DFT (r2SCAN) predicts that KSbCl4 (space group C2/c) has a r2SCAN gap without SOC of 2.99 eV.
DFT (r2SCAN) gives Ru2Si (space group I4/mmm) a Drude plasma energy ħΩ_p of 6.17 eV, a root-mean-square Fermi velocity of 4.65 ×10⁵ m/s, a ρ·λ of 6.60 ×10⁻¹⁶ Ω m², a smallest intraband plasma frequency of 5.03 eV, a maximum Drude plasma frequency of 6.66 eV and a ρλ product along the best axis of 5.93 ×10⁻¹⁶ Ω m².
r2SCAN + SOC predicts that Ca2TeS (space group R-3m) has a valence-band spin splitting of 0.00 meV, a VB spin-splitting coefficient α of 0.00 eV Å, a spin-orbit-induced spin splitting in the conduction band of 0.00 meV and a conduction band spin splitting parameter αc of 0.00 eV Å.
DFT (r2SCAN) gives Hf3Au2 (space group I4/mmm) a shear elastic modulus of 56.5 GPa, a modulus of elasticity in tension of 148 GPa, a Poisson ratio of 0.31, a density ρ of 15.4 g cm⁻³, a K of 133 GPa and a universal anisotropy factor AU of 1.1.
DFT (r2SCAN) predicts that Sr3Ag3Al (space group C2/m) has a shear elastic modulus of 13.5 GPa, a modulus of elasticity in tension of 35.7 GPa, a Poisson ratio of 0.32, a density ρ of 5.00 g cm⁻³, a K of 33.9 GPa and a universal anisotropy factor AU of 0.66.
DFT (r2SCAN) gives YMg14Sb (space group Amm2) a mean Bader atomic volume of yttrium of 22.0 Å³, a mean Bader atomic volume of magnesium of 20.0 Å³ and a mean Bader atomic volume of antimony of 48.7 Å³.
DFT (r2SCAN) gives Sc4Ru2ZnSn (space group R-3m) a Drude plasma energy ħΩ_p of 3.61 eV, a root-mean-square Fermi velocity of 4.61 ×10⁵ m/s, a ρ·λ of 17.9 ×10⁻¹⁶ Ω m², a smallest intraband plasma frequency of 3.54 eV, a maximum Drude plasma frequency of 3.73 eV and a ρλ product along the best axis of 17.8 ×10⁻¹⁶ Ω m².
r2SCAN+rVV10 predicts that KPSeS2 (space group Immm) has a me* of 0.69 m0.